Calculated properties

Within GGA-PBEsol, the (11-20) facet of Al2CS [R3m, #160] (film 6.8 angstroms in thickness) is found to have an electron affinity (EA) of 4.1 eV.

Within r²SCAN, the (11-20) facet of HgZnSeTe [R3m, #160] (film 6.5 angstroms in thickness) is found to have an electron affinity (EA) of 4.2 eV.

Within GGA-PBEsol, the (001) facet of α-PbO2-type germanium dioxide (film 4.8 angstroms in thickness) is found to have an electron affinity (EA) of 4.9 eV.

The (11-20) facet of Ga2AlPAs2 [P3m1, #156] (film 4.0 angstroms in thickness) was studied in HSE06@PBE, where its electron affinity (EA) equals 3.4 eV.

Within LDA, the (11-20) facet of copper gallium sulfide (CuGaS2) [P3m1, #156] (film 5.6 angstroms in thickness) is found to have an electron affinity (EA) of 4.7 eV.

The (11-20) surface of CuPt-ordered InGaP2 [R3m] (8.1 Å film) was studied in HSE06@PBE, where its electron affinity (EA) equals 3.7 eV.

The (110) facet of rutile-type silica (film 8.9 angstroms in thickness) was studied in GGA-PBE, where its electron affinity (EA) equals 4.2 eV. In experiments on SiO2 (amorphous), the electron affinity is 0.9 eV (298 K).

A two-dimensional crystal of antimony telluride (Sb2Te3) was studied in PBEsol+D3(BJ), where its electron affinity (EA) equals 4.1 eV.

Within r²SCAN, a neutral Br vacancy (VBr) in a sheet of calcium bromide (CaBr2) (supercell of 36 atoms) (remark: doubtful) is found to have an electron affinity (EA) of 2.9 eV.

The (010) facet of Sc2In3AlN6 [C2/m, #12] (film 14.4 angstroms in thickness) was studied in r²SCAN, where its electron affinity (EA) equals 3.3 eV.

The (001) facet of rutile-type zirconia (film 9.7 angstroms in thickness) was studied in GGA-PBEsol, where its electron affinity (EA) equals 2.2 eV. Experiment gives ZrO2 (phase not stated) an electron affinity of 2.07 eV.

A two-dimensional crystal of In2SeS [Cm, #8] (2L) was studied in PBE+D3(BJ), where its electron affinity (EA) equals 4.6 eV.